Task: estimate the MPB, on r²SCAN with the gap of HSE06 result for TaSbO4 (Pna21).
Answer: minimum pitch between two waveguides at 450 nm 571 nm